At the r2SCAN+rVV10 level, Hf(NMe2)4 adsorbed on bare α-MoO3(010) (non-dissociative adsorption, θ = 0.77 nm⁻²) (remark: the gap nearly closes, so it's sensitive to the cell and method) shows a shortest bond from adsorbate Hf to surface O of 2.19 Å, a largest change in hafnium-nitrogen bond length on adsorption of 0.143 Å and a largest change in carbon-hydrogen bond length on adsorption of 0.010 Å.